First-principles data

Calculations on Ag₂ZnGeS₄ (space group Pmn2₁) with r2SCAN+SOC (remark: The undoped crystal's own electrons and holes change the coefficient by 10 μV/K or more up to 10¹⁸ per cm³ at 900 K, and the second set's often at heavier doping and lower temperature too. Those values hang on the gap, and on giving electrons and holes the same relaxation time. r2SCAN usually makes a gap too narrow. HSE06 gives these bands a gap of 1.89 eV) yield an intrinsic Seebeck coefficient at 900 K with DOS scattering of -657 μV/K. With r2SCAN+SOC, we obtain for antifluorite Mg2Ge (space group Fm-3m) (remark: The undoped crystal's own electrons and holes change the coefficient by 10 μV/K or more up to 10¹⁹ per cm³ at 600 K and up to 10²⁰ at 900 K, and the second set's often at heavier doping and lower temperature too. Those values, of which some even have their sign reversed, hang on the gap, and on giving electrons and holes the same relaxation time. r2SCAN usually makes a gap too narrow. HSE06 gives these bands a gap of 0.44 eV) an intrinsic Seebeck coefficient at 300 K with DOS scattering of -384 μV/K, an intrinsic Seebeck coefficient at 600 K with DOS scattering of -246 μV/K and an intrinsic Seebeck coefficient at 900 K with DOS scattering of -180 μV/K. Calculations on Ag₂In₂SiSe₆ (space group Cc) with HSE06+SOC yield an intrinsic Seebeck coefficient at 900 K with DOS scattering of -780 μV/K. Calculations on NiSiTe (space group Pca21) with HSE06+SOC yield an intrinsic Seebeck coefficient at 300 K with DOS scattering of -2 μV/K, an intrinsic Seebeck coefficient at 600 K with DOS scattering of -9 μV/K and an intrinsic Seebeck coefficient at 900 K with DOS scattering of -11 μV/K. Calculations on wurtzite-stannite Cu2ZnGeS4 (space group Pmn21) with r2SCAN+SOC (remark: The undoped crystal's own electrons and holes change the coefficient by 10 μV/K or more up to 10¹⁸ per cm³ at 900 K, and the second set's often at heavier doping and lower temperature too. Those values hang on the gap, and on giving electrons and holes the same relaxation time. r2SCAN usually makes a gap too narrow. HSE06 gives these bands a gap of 1.77 eV) yield an intrinsic Seebeck coefficient at 600 K with DOS scattering of -754 μV/K and an intrinsic Seebeck coefficient at 900 K with DOS scattering of -501 μV/K. Calculations on 6R-CaGe2 (space group R-3m) with r2SCAN+SOC (remark: The undoped crystal's own electrons and holes change the coefficient by 10 μV/K or more up to 10²⁰ per cm³ at 300 K, up to 10²⁰ at 600 K and up to 10²⁰ at 900 K, and the second set's often at heavier doping and lower temperature too. Those values, of which some even have their sign reversed, hang on the overlap, and on giving electrons and holes the same relaxation time. r2SCAN can close a real gap. HSE06 gives these bands no gap) yield an intrinsic Seebeck coefficient at 300 K with DOS scattering of 48 μV/K, an intrinsic Seebeck coefficient at 600 K with DOS scattering of 71 μV/K and an intrinsic Seebeck coefficient at 900 K with DOS scattering of 64 μV/K. Calculations on Ba₂CaGa₂P₄ (space group C2/m) with HSE06+SOC yield an intrinsic Seebeck coefficient at 600 K with DOS scattering of -689 μV/K and an intrinsic Seebeck coefficient at 900 K with DOS scattering of -472 μV/K. Calculations on TlLuS₂ (space group R-3m) with r2SCAN+SOC yield an intrinsic Seebeck coefficient at 900 K with DOS scattering of 674 μV/K. With r2SCAN+SOC, we obtain for Ca₂Sb (space group I4/mmm) (remark: The undoped crystal's own electrons and holes change the coefficient by 10 μV/K or more up to 10²⁰ per cm³ at 300 K, up to 10²¹ at 600 K and up to 10²¹ at 900 K, and the second set's often at heavier doping and lower temperature too. Those values, of which some even have their sign reversed, hang on the gap, and on giving electrons and holes the same relaxation time. r2SCAN usually makes a gap too narrow. HSE06 gives these bands a gap of 0.43 eV) an intrinsic Seebeck coefficient at 300 K with DOS scattering of -198 μV/K, an intrinsic Seebeck coefficient at 600 K with DOS scattering of -167 μV/K and an intrinsic Seebeck coefficient at 900 K with DOS scattering of -143 μV/K. With HSE06+SOC, we obtain for Hf3N4 (space group C2/m) an intrinsic Seebeck coefficient at 900 K with DOS scattering of -752 μV/K. With r2SCAN+SOC, we obtain for Y₆Ge₃S₁₄ (space group P3) (remark: The undoped crystal's own electrons and holes change the coefficient by 10 μV/K or more up to 10¹⁸ per cm³ at 900 K, and the second set's often at heavier doping and lower temperature too. Those values hang on the gap, and on giving electrons and holes the same relaxation time. r2SCAN usually makes a gap too narrow. HSE06 gives these bands a gap of 1.98 eV; The holes are so heavy that they may hop rather than move in bands, which the calculation assumes) an intrinsic Seebeck coefficient at 900 K with DOS scattering of -743 μV/K. Calculations on Ag2CuSbSe4 (space group I-42m) with r2SCAN+SOC (remark: The undoped crystal's own electrons and holes change the coefficient by 10 μV/K or more up to 10²⁰ per cm³ at 300 K, up to 10²¹ at 600 K and up to 10²¹ at 900 K, and the second set's often at heavier doping and lower temperature too. Those values hang on the overlap, and on giving electrons and holes the same relaxation time. r2SCAN can close a real gap) yield an intrinsic Seebeck coefficient at 300 K with DOS scattering of -12 μV/K, an intrinsic Seebeck coefficient at 600 K with DOS scattering of -24 μV/K and an intrinsic Seebeck coefficient at 900 K with DOS scattering of -26 μV/K. Calculations on BaCu₂SnS₄ (space group C2) with r2SCAN+SOC (remark: The undoped crystal's own electrons and holes change the coefficient by 10 μV/K or more up to 10¹⁸ per cm³ at 900 K, and the second set's often at heavier doping and lower temperature too. Those values hang on the gap, and on giving electrons and holes the same relaxation time. r2SCAN usually makes a gap too narrow. HSE06 gives these bands a gap of 2.13 eV) yield an intrinsic Seebeck coefficient at 900 K with DOS scattering of -655 μV/K. Calculations on Cd₂GeSiAs₄ (space group I-4) with r2SCAN+SOC (remark: The undoped crystal's own electrons and holes change the coefficient by 10 μV/K or more up to 10¹⁸ per cm³ at 900 K, and the second set's often at heavier doping and lower temperature too. Those values hang on the gap, and on giving electrons and holes the same relaxation time. r2SCAN usually makes a gap too narrow. HSE06 gives these bands a gap of 1.01 eV) yield an intrinsic Seebeck coefficient at 600 K with DOS scattering of -516 μV/K and an intrinsic Seebeck coefficient at 900 K with DOS scattering of -334 μV/K. With r2SCAN+SOC, we obtain for stetindite (CeSiO₄) an intrinsic Seebeck coefficient at 900 K with DOS scattering of 1031 μV/K. Calculations on Ca₄NiO₆ (space group R-3c) with r2SCAN+U+SOC (remark: The holes are so heavy that they may hop rather than move in bands, which the calculation assumes) yield an intrinsic Seebeck coefficient at 900 K with DOS scattering of -862 μV/K. With HSE06+SOC, we obtain for tetragonal TlS (space group I4/mcm) an intrinsic Seebeck coefficient at 600 K with DOS scattering of 150 μV/K and an intrinsic Seebeck coefficient at 900 K with DOS scattering of 160 μV/K. With r2SCAN+SOC, we obtain for Pt₃Sb (space group I4/mmm) (remark: The undoped crystal's own electrons and holes change the coefficient by 10 μV/K or more up to 10²¹ per cm³ at 300 K, up to 10²¹ at 600 K and up to 10²¹ at 900 K, and the second set's often at heavier doping and lower temperature too. Those values, of which some even have their sign reversed, hang on the overlap, and on giving electrons and holes the same relaxation time. HSE06 gives these bands no gap) an intrinsic Seebeck coefficient at 300 K with DOS scattering of -30 μV/K, an intrinsic Seebeck coefficient at 600 K with DOS scattering of -43 μV/K and an intrinsic Seebeck coefficient at 900 K with DOS scattering of -47 μV/K. With HSE06+SOC, we obtain for BaSr₃Bi₄O₁₂ (space group P1) an intrinsic Seebeck coefficient at 600 K with DOS scattering of -786 μV/K and an intrinsic Seebeck coefficient at 900 K with DOS scattering of -520 μV/K. With r2SCAN+SOC, we obtain for Mg2Ga2Se5 (space group P-3m1) (remark: The undoped crystal's own electrons and holes change the coefficient by 10 μV/K or more up to 10¹⁸ per cm³ at 900 K, and the second set's often at heavier doping and lower temperature too. Those values hang on the gap, and on giving electrons and holes the same relaxation time. r2SCAN usually makes a gap too narrow. HSE06 gives these bands a gap of 1.24 eV) an intrinsic Seebeck coefficient at 600 K with DOS scattering of -702 μV/K and an intrinsic Seebeck coefficient at 900 K with DOS scattering of -471 μV/K. With r2SCAN+SOC, we obtain for PrPt₂ (space group Fd-3m) (remark: The undoped crystal's own electrons and holes change the coefficient by 10 μV/K or more up to 10²¹ per cm³ at 300 K, up to 10²¹ at 600 K and up to 10²¹ at 900 K, and the second set's often at heavier doping and lower temperature too. Those values hang on the overlap, and on giving electrons and holes the same relaxation time) an intrinsic Seebeck coefficient at 300 K with DOS scattering of -5 μV/K, an intrinsic Seebeck coefficient at 600 K with DOS scattering of 1 μV/K and an intrinsic Seebeck coefficient at 900 K with DOS scattering of 6 μV/K. Calculations on InSiSe₃ (space group P-31m) with r2SCAN+SOC yield an intrinsic Seebeck coefficient at 900 K with DOS scattering of -667 μV/K. Calculations on Bi3ScO7 (space group C2221) with HSE06+SOC yield an intrinsic Seebeck coefficient at 300 K with DOS scattering of -42 μV/K, an intrinsic Seebeck coefficient at 600 K with DOS scattering of -21 μV/K and an intrinsic Seebeck coefficient at 900 K with DOS scattering of -27 μV/K. Calculations on CuIn2PS2 (space group I-4m2) with r2SCAN+SOC (remark: The undoped crystal's own electrons and holes change the coefficient by 10 μV/K or more up to 10¹⁸ per cm³ at 300 K, up to 10¹⁹ at 600 K and up to 10²⁰ at 900 K, and the second set's often at heavier doping and lower temperature too. Those values, of which some even have their sign reversed, hang on the gap, and on giving electrons and holes the same relaxation time. r2SCAN usually makes a gap too narrow. HSE06 gives these bands a gap of 0.97 eV) yield an intrinsic Seebeck coefficient at 300 K with DOS scattering of -307 μV/K, an intrinsic Seebeck coefficient at 600 K with DOS scattering of -141 μV/K and an intrinsic Seebeck coefficient at 900 K with DOS scattering of -95 μV/K. Calculations on chalcopyrite ZnGeSb2 (space group I-42d) with r2SCAN+SOC (remark: The undoped crystal's own electrons and holes change the coefficient by 10 μV/K or more up to 10¹⁸ per cm³ at 300 K, up to 10¹⁹ at 600 K and up to 10²⁰ at 900 K, and the second set's often at heavier doping and lower temperature too. Those values, of which some even have their sign reversed, hang on the gap, and on giving electrons and holes the same relaxation time. r2SCAN usually makes a gap too narrow. HSE06 gives these bands a gap of 0.47 eV) yield an intrinsic Seebeck coefficient at 300 K with DOS scattering of -126 μV/K, an intrinsic Seebeck coefficient at 600 K with DOS scattering of -72 μV/K and an intrinsic Seebeck coefficient at 900 K with DOS scattering of -49 μV/K. With HSE06+SOC, we obtain for Hf3ZrS8 (space group R-3m) an intrinsic Seebeck coefficient at 900 K with DOS scattering of -468 μV/K. Calculations on Ga₄SbAs₃ (space group P-43m) with HSE06+SOC yield an intrinsic Seebeck coefficient at 600 K with DOS scattering of -563 μV/K and an intrinsic Seebeck coefficient at 900 K with DOS scattering of -370 μV/K. With r2SCAN+SOC, we obtain for CdZnO₂ (space group Pna2₁) (remark: The undoped crystal's own electrons and holes change the coefficient by 10 μV/K or more up to 10¹⁹ per cm³ at 600 K and up to 10²⁰ at 900 K, and the second set's often at heavier doping and lower temperature too. Those values, of which some even have their sign reversed, hang on the gap, and on giving electrons and holes the same relaxation time. r2SCAN usually makes a gap too narrow. HSE06 gives these bands a gap of 1.59 eV) an intrinsic Seebeck coefficient at 300 K with DOS scattering of -739 μV/K, an intrinsic Seebeck coefficient at 600 K with DOS scattering of -341 μV/K and an intrinsic Seebeck coefficient at 900 K with DOS scattering of -214 μV/K. Calculations on LaCuMgSe₃ (space group P2₁/m) with HSE06+SOC yield an intrinsic Seebeck coefficient at 900 K with DOS scattering of -751 μV/K. Calculations on HgGeSe (space group Pmn2₁) with r2SCAN+SOC (remark: The undoped crystal's own electrons and holes change the coefficient by 10 μV/K or more up to 10¹⁹ per cm³ at 600 K and up to 10²⁰ at 900 K, and the second set's often at heavier doping and lower temperature too. Those values, of which some even have their sign reversed, hang on the gap, and on giving electrons and holes the same relaxation time. r2SCAN usually makes a gap too narrow. HSE06 gives these bands a gap of 0.45 eV) yield an intrinsic Seebeck coefficient at 300 K with DOS scattering of -561 μV/K, an intrinsic Seebeck coefficient at 600 K with DOS scattering of -327 μV/K and an intrinsic Seebeck coefficient at 900 K with DOS scattering of -238 μV/K. With HSE06+SOC, we obtain for Ba₂MgP₂ (space group Cmc2₁) an intrinsic Seebeck coefficient at 900 K with DOS scattering of -730 μV/K. Calculations on RbAuI₃ (space group C2/m) with r2SCAN+SOC (remark: The undoped crystal's own electrons and holes change the coefficient by 10 μV/K or more up to 10¹⁹ per cm³ at 600 K and up to 10²⁰ at 900 K, and the second set's often at heavier doping and lower temperature too. Those values, of which some even have their sign reversed, hang on the gap, and on giving electrons and holes the same relaxation time. r2SCAN usually makes a gap too narrow. HSE06 gives these bands a gap of 0.79 eV) yield an intrinsic Seebeck coefficient at 300 K with DOS scattering of -417 μV/K, an intrinsic Seebeck coefficient at 600 K with DOS scattering of -385 μV/K and an intrinsic Seebeck coefficient at 900 K with DOS scattering of -298 μV/K.